Computed values

- BaTi18N18 (P4/mmm): r2SCAN enthalpy of formation -1.8 eV/atom
- ScBe2B12 (Fm-3m): r2SCAN density 3.00 g cm⁻³, energy relative to competing phases 348 meV atom⁻¹, cohesive energy per atom 5.65 eV/atom, electronic DOS g(EF) 0.10 per eV per atom
- Cu3RuMnAs (P3m1): r2SCAN calculated energy band gap 0.0 eV
- MgMoO3 (Pnma): r²SCAN+U maximum altermagnetic splitting ΔE_max 0.08 eV, average altermagnetic spin splitting 0.011 eV, energy of the lowest non-altermagnetic order relative to the lowest altermagnetic order 4.7 meV per magnetic atom